With DFT (r2SCAN), we obtain for BiRuO4 (space group C2/c) (at 300 K) a κL,a of 5.8 W/(m K), a b-direction phonon thermal conductivity kph of 4.3 W/(m K) and a κph ∥ c of 6.2 W/(m K).
With r2SCAN+U, we obtain for YFeTeO6 (space group P-31c) (at 600 K) a κL,a of 5.0 W/(m K), a b-direction phonon thermal conductivity kph of 5.0 W/(m K) and a κph ∥ c of 4.1 W/(m K).
Calculations on bismuth zinc oxide (Bi2ZnO6) (space group P-31m) (at 300 K) with DFT (r2SCAN) yield a phonon frequency below which 50% of the heat is carried of 57 cm-1 and a phonon frequency below which 90% of the heat is carried of 290 cm-1.
Calculations on palmierite (lead potassium sulfate) with DFT (r2SCAN) yield a strongest IR peak position of 1063 cm-1, an integrated intensity of the strongest infrared absorption band of 4473 km/mol, a summed IR intensity ΣI_IR of 7259 km/mol and a highest polar longitudinal optical phonon frequency of 1169 cm-1.